Computed values

DFT (PBEsol) gives In3Al2P3Sb2 (Cm) a shear sound speed (polycrystalline) of 2.570 km s⁻¹ and a Debye temperature derived from elastic moduli of 286.5 K. MACE-MPA-0 (machine-learned potential) gives Fe₄Ru₈MgInGa₂ (I4/mmm, no. 139) a shear sound speed (polycrystalline) of 3.103 km s⁻¹ and a Debye temperature derived from elastic moduli of 427.8 K. PET-OMAD-S+D3(BJ) (machine-learned potential) predicts that ordered RhAl₀.₁₂₅Ga₀.₈₇₅ (R3, no. 146) has a shear sound speed (polycrystalline) of 2.504 km s⁻¹ and a Debye temperature derived from elastic moduli of 353.6 K. PET-OMat-S (machine-learned potential) gives Zn₄Sn₄PNAs₆ (P1, no. 1) a shear sound speed (polycrystalline) of 2.430 km s⁻¹ and a Debye temperature derived from elastic moduli of 279.2 K. PET-OMat-S (machine-learned potential) gives La₂Pt₂SiGe₃ (Amm2, no. 38) a shear sound speed (polycrystalline) of 2.142 km s⁻¹ and a Debye temperature derived from elastic moduli of 258.2 K. DFT (PBEsol) gives IrNiO₄ (I4₁md, no. 109) a shear sound speed (polycrystalline) of 2.328 km s⁻¹ and a Debye temperature derived from elastic moduli of 367.5 K. DFT (PBEsol) predicts that Y₂ScIrGa₃Sn₂ (Amm2, no. 38) has a shear sound speed (polycrystalline) of 2.620 km s⁻¹ and a Debye temperature derived from elastic moduli of 316.5 K. Stillinger-Weber (force field) gives Hg₄Zn₄SeSTe₆ (P1, no. 1) a shear sound speed (polycrystalline) of 1.673 km s⁻¹ and a Debye temperature derived from elastic moduli of 181.8 K. PET-OMat-S (machine-learned potential) predicts that Mn2FePtNi6Pd2 (P1) has a shear sound speed (polycrystalline) of 2.854 km s⁻¹ and a Debye temperature derived from elastic moduli of 407.8 K. DFT (r2SCAN) gives Zr₄Ta₂Si₄C (C2/m, no. 12) a shear sound speed (polycrystalline) of 2.759 km s⁻¹ and a Debye temperature derived from elastic moduli of 344.8 K. PET-MAD-S 1.6 (machine-learned potential) predicts that Mg₂CdHg₂Te₅ (C222, no. 21) has a shear sound speed (polycrystalline) of 1.364 km s⁻¹ and a Debye temperature derived from elastic moduli of 140.3 K. MACE-MPA-0 (machine-learned potential) gives Ru₂Co₃Ni₉Zn₂ (Fmm2, no. 42) a shear sound speed (polycrystalline) of 3.193 km s⁻¹ and a Debye temperature derived from elastic moduli of 467.6 K. SevenNet-0 (machine-learned potential) predicts that NaLiMn₂Cl₆ (R3, no. 146) has a shear sound speed (polycrystalline) of 1.908 km s⁻¹ and a Debye temperature derived from elastic moduli of 224.6 K. MACE-MPA-0 (machine-learned potential) predicts that Hf₇TiTa₄Fe₄ (C2/m, no. 12) has a shear sound speed (polycrystalline) of 1.725 km s⁻¹ and a Debye temperature derived from elastic moduli of 223.0 K. DFT (PBEsol) predicts that strontium pyrotantalate (C2/m, no. 12) has a shear sound speed (polycrystalline) of 2.149 km s⁻¹ and a Debye temperature derived from elastic moduli of 277.2 K. DFT (PBEsol) gives NbNiSi2 (P4/nmm) a shear sound speed (polycrystalline) of 4.256 km s⁻¹ and a Debye temperature derived from elastic moduli of 589.8 K. DFT (r2SCAN) predicts that Sc6Bi3Te2S (C2/m) has a shear sound speed (polycrystalline) of 2.452 km s⁻¹ and a Debye temperature derived from elastic moduli of 277.9 K. PET-OMat-S (machine-learned potential) gives Au2Cu2Al3InTe8 (C2) a shear sound speed (polycrystalline) of 1.763 km s⁻¹ and a Debye temperature derived from elastic moduli of 188.8 K.